At the r2SCAN+rVV10, with independent particles level, PdTi2Se4 [C2/m] shows an extinction coefficient κ of the film at a wavelength of 365 nm of 2.15 and a n (film, λ = 365 nm) of 2.45.

At the r2SCAN, from the optical spectrum level, Fe7Ga [I4/mmm] shows a plasma frequency of the Drude term of 4.76 eV.

According to r2SCAN, Reuss's bound at 300 K, ordered Mg0.2Zn0.8Te [I-4] has a B_R (300 K, r2SCAN) of 45.4 GPa.

At the r2SCAN level, Tb2PdSb4 [P-4m2] shows a mass per unit volume of 8.29 g/cc, an energy above the lowest-energy combination of other phases of 63 meV/atom and an electronic density of states at the Fermi level N(E_F) of 0.42 per eV per atom.

According to r2SCAN, CaZnAl3 [I4mm] has an electrical resistivity of a square nanowire 8 nm wide at room temperature (r2SCAN, with any SOC correction) of 25.7 μΩ·cm, a Drude momentum relaxation time of electrons at room temperature in r2SCAN, with any spin-orbit coupling correction included of 20.0 fs, a ρ_ph(77 K) from Ziman's formula (r2SCAN, with any SOC correction) of 1.25 μΩ·cm, a plasma frequency ω_p (r²SCAN, with any spin-orbit correction) of 4.80 eV, a temperature coefficient of the phonon-limited resistivity at room temperature (r2SCAN, with any spin-orbit correction) of 0.386 % per K and a maximum-to-minimum directional resistivity ratio from r2SCAN with any spin-orbit coupling correction of 4.90.

At the r2SCAN level, Sc6OsBi2 [P-62m] shows a lowest principal value of ρ_e-ph at room temperature from the r2SCAN functional of 225.87 μΩ·cm, a ρ_max/ρ_min over crystal directions in r2SCAN of 1.34, a r2SCAN electron-phonon resistivity at 77 K in the Ziman approximation of 54.57 μΩ·cm, a temperature coefficient of resistivity (TCR) due to electron-phonon scattering at room temperature, calculated with r2SCAN of 0.349 % per K, an electron transport lifetime τ_tr at room temperature (Drude model, r2SCAN) of 4.7 fs and a r2SCAN plasma frequency of 1.95 eV.

At the HSE06 level, vanadium monotelluride (VTe) [P4/nmm] shows a calculated electronic band gap of 0.4 eV.

At the HSE06+D3 level, Sb2OSeS [C2/m] shows a calculated electronic band gap of 1.4 eV.

According to r2SCAN+rVV10, the (100) surface of BaAg4Te3 [P4/mmm] has a surface energy of 0.5 J m⁻².

According to r2SCAN, HoPdZn [P-62m] has a mass per unit volume of 9.77 g/cc, an energy above the lowest-energy combination of other phases of 13 meV/atom and an electronic density of states at the Fermi level N(E_F) of 0.68 per eV per atom.

At the r2SCAN level, TiRu3O8 [Immm] shows a ΔE_f of -1.7 eV/atom.

At the HSE06 level, Ba2SrUO6 [R-3] shows a calculated smallest direct band-gap energy E_g,dir of 4.21 eV.